Computed values

| Formula | Space group | System | Functional | Remark | Result |
|---|---|---|---|---|---|
| Re₃Ru | Imm2, No. 44 | (1 0 0) slab, film 6.8 angstroms in thickness | r²SCAN | - | mean distance to the nearest neighbour 2.570 Å; distance between the film's outermost nuclei 5.320 Å; shortest distance between two atoms 2.536 Å |
| AlCo₂Si | Fm3̄m, No. 225 | (1 1 0) slab, film 7.9 angstroms in thickness | PBEsol | - | mean distance to the nearest neighbour 2.351 Å; distance between the film's outermost nuclei 6.372 Å; shortest distance between two atoms 2.310 Å |
| Mo3S5Te | Cm | sheet, 1 layer | HSE06+D3 | - | mean distance to the nearest neighbour 2.413 Å; height between the outermost atoms 3.520 Å; lattice constant a 3.196 Å; lattice constant b 16.51 Å |
| EuGe₃Pt | I4mm, No. 107 | (1 0 0) slab, film 8.9 angstroms in thickness | PBEsol | - | mean distance to the nearest neighbour 2.593 Å; distance between the film's outermost nuclei 7.048 Å; shortest distance between two atoms 2.398 Å |
| CaMn₂NP | Cmcm, No. 63 | (1 0 0) slab, film 5.3 angstroms in thickness | r²SCAN | - | mean distance to the nearest neighbour 2.062 Å; distance between the film's outermost nuclei 3.703 Å; shortest distance between two atoms 1.789 Å |
| Au₃Mn | - | (0001)-cut slab, ca. 9 Å thick, outermost gold exchanged for platinum | PBEsol | - | mean distance to the nearest neighbour 2.722 Å; height between the outermost atoms 6.896 Å; distance from a replaced site to the nearest atom of the rest of the film 2.643 Å |
| MgCdZn2Se4 | Cm | (010) surface, 4.1 Å film | HSE06 | - | mean distance to the nearest neighbour 2.425 Å; distance between the film's outermost nuclei 2.701 Å; shortest distance between two atoms 2.374 Å |
| NiSiTa | R3̄m, No. 166 | (112̄0) slab, film 7.7 angstroms in thickness | r²SCAN | - | mean distance to the nearest neighbour 2.347 Å; distance between the film's outermost nuclei 5.812 Å; shortest distance between two atoms 2.307 Å |
| P₂Pd₈Zn₃ | Cmmm, No. 65 | (1 1 0) slab, film 13.0 angstroms in thickness | r²SCAN | - | mean distance to the nearest neighbour 2.439 Å; distance between the film's outermost nuclei 11.29 Å; shortest distance between two atoms 2.328 Å |
| BaCaGa | P4/nmm | (101) surface, 17.2 Å film | PBEsol | - | mean distance to the nearest neighbour 3.174 Å; distance between the film's outermost nuclei 15.64 Å; shortest distance between two atoms 3.017 Å |
| AlAu₄Ti₃ | I4/mmm, No. 139 | (1 0 0) slab, film 6.6 angstroms in thickness | PBEsol | - | mean distance to the nearest neighbour 2.679 Å; distance between the film's outermost nuclei 4.705 Å; shortest distance between two atoms 2.618 Å |
| CuSe₃TlZr | Cmcm, No. 63 | (1 1 0) slab, film 3.7 angstroms in thickness | HSE06 | - | mean distance to the nearest neighbour 2.485 Å; distance between the film's outermost nuclei 2.230 Å; shortest distance between two atoms 2.315 Å |
| Cl₆MnSnTl₂ | R3̄, No. 148 | (112̄0) slab, film 3.7 angstroms in thickness | r²SCAN | not the ground state | mean distance to the nearest neighbour 2.647 Å; distance between the film's outermost nuclei 2.631 Å; shortest distance between two atoms 2.308 Å |
| Au₂Cu₅Pd₄ | C2/m, No. 12 | (1 0 0) slab, film 19.2 angstroms in thickness | r²SCAN | - | mean distance to the nearest neighbour 2.604 Å; distance between the film's outermost nuclei 18.22 Å; shortest distance between two atoms 2.442 Å |
| La2Pd4P3 | I-4m2 | (100) surface, 4.2 Å film | r²SCAN | - | mean distance to the nearest neighbour 2.511 Å; distance between the film's outermost nuclei 2.322 Å; shortest distance between two atoms 2.328 Å |
| GaMg₂ | R32, No. 155 | (101̄0) slab, film 7.7 angstroms in thickness | PBEsol | - | mean distance to the nearest neighbour 2.849 Å; distance between the film's outermost nuclei 6.356 Å; shortest distance between two atoms 2.731 Å |
| Ag₅Cu | P4/mmm, No. 123 | (1 1 0) slab, film 8.1 angstroms in thickness | r²SCAN | - | mean distance to the nearest neighbour 2.739 Å; distance between the film's outermost nuclei 6.184 Å; shortest distance between two atoms 2.568 Å |
| AuBa₂P | Fm3̄m, No. 225 | (1 1 0) slab, film 16.5 angstroms in thickness | HSE06 | - | mean distance to the nearest neighbour 3.332 Å; distance between the film's outermost nuclei 14.14 Å; shortest distance between two atoms 3.244 Å |
| CoPdNi | C2/m | (100) surface, 5.3 Å film | r²SCAN | - | mean distance to the nearest neighbour 2.475 Å; distance between the film's outermost nuclei 3.538 Å; shortest distance between two atoms 2.416 Å |
| MgScNi | P-62m | (10-10) surface, 6.1 Å film | r²SCAN | - | mean distance to the nearest neighbour 2.568 Å; distance between the film's outermost nuclei 4.593 Å; shortest distance between two atoms 2.510 Å |
| TiNiSnS3 | P21/m | sheet, 3 layers | r2SCAN+rVV10 | - | mean distance to the nearest neighbour 2.370 Å; height between the outermost atoms 18.96 Å; mean spacing of the layers 6.544 Å |
| CaInPdPt | F4̄3m, No. 216 | (1 1 0) slab, film 7.1 angstroms in thickness | r²SCAN | - | mean distance to the nearest neighbour 2.789 Å; distance between the film's outermost nuclei 5.289 Å; shortest distance between two atoms 2.665 Å |
| GaTeSiAs | P3m1 | sheet, 2 layers | HSE06+D3 | - | mean distance to the nearest neighbour 2.453 Å; height between the outermost atoms 13.12 Å; mean spacing of the layers 8.359 Å |
| FOSm | Pnma, No. 62 | (0 0 1) slab, film 6.8 angstroms in thickness | PBEsol | - | mean distance to the nearest neighbour 2.248 Å; distance between the film's outermost nuclei 5.846 Å; shortest distance between two atoms 2.153 Å |
| In₂MnS₆Zr₂ | C2/m, No. 12 | (0 1 0) slab, film 16.3 angstroms in thickness | HSE06 | not the ground state | mean distance to the nearest neighbour 2.590 Å; distance between the film's outermost nuclei 16.34 Å; shortest distance between two atoms 2.387 Å |
| CaY2Te3 | P-3m1 | (11-20) surface, 6.5 Å film | r²SCAN | - | mean distance to the nearest neighbour 3.008 Å; distance between the film's outermost nuclei 4.593 Å; shortest distance between two atoms 2.867 Å |
| Co₃NiPd | Cmcm, No. 63 | (0 0 1) slab, film 8.1 angstroms in thickness | r²SCAN | - | mean distance to the nearest neighbour 2.407 Å; distance between the film's outermost nuclei 6.606 Å; shortest distance between two atoms 2.357 Å |
| PtSi | - | (100) film, about 8 Å thick, with Al for the outermost Si | PBEsol | - | mean distance to the nearest neighbour 2.410 Å; height between the outermost atoms 7.417 Å; distance from a replaced site to the nearest atom of the rest of the film 2.436 Å |
| AlPdTi | P6₃/mmc, No. 194 | (101̄0) slab, film 11.5 angstroms in thickness | r²SCAN | - | mean distance to the nearest neighbour 2.542 Å; distance between the film's outermost nuclei 10.31 Å; shortest distance between two atoms 2.440 Å |
| orthorhombic LaTiO3 | Pnma | (100) surface, 11.2 Å film | r²SCAN | - | mean distance to the nearest neighbour 2.049 Å; distance between the film's outermost nuclei 10.22 Å; shortest distance between two atoms 1.839 Å |
| Na5InS4 | P21/m | (001) surface, 15.6 Å film | HSE06 | - | mean distance to the nearest neighbour 2.603 Å; distance between the film's outermost nuclei 14.55 Å; shortest distance between two atoms 2.458 Å |
| zircon-type CrEuO₄ | - | (1 0 0) slab, film 7.3 angstroms in thickness | PBEsol | - | mean distance to the nearest neighbour 1.772 Å; distance between the film's outermost nuclei 6.213 Å; shortest distance between two atoms 1.623 Å |